Computed values

a-Al2O3 functionalized with OH at 7.2 groups/nm², surface O atom (bonded to 3 Al; accepting an H bond from O; 2.9 Å below the adsorbate-free surface's top heavy atom) beside intact adsorbed AlHMe2, coverage 0.90 per nm² / r²SCAN+rVV10 (remark: one small patch, and a learned potential made the glass; the surface is metastable, as it has a lower form; a bond of the surface opens) / shortest O–Al bond 1.77 Å / maximum O–Al bond length 1.92 Å / d(H···A) of the H-bond accepted from O 1.64 Å